Simulation summary

| Crystal | Symmetry | System | Method | Calculated VBM–CBM gap [eV] |
|---|---|---|---|---|
| Hf2PbC | P63/mmc | -1.5% biaxial strain in the (0001) plane | HSE06 | 0.00 |
| Hg6S2Te3Se | Cm, no. 8 | - | EV93 | 0.00 |
| Ag2AlBTe3Se | P1, no. 1 | - | DD-r2SCANH | 2.17 |
| BaAg2SiSe3S | Cm, no. 8 | - | HSE06 | 1.45 |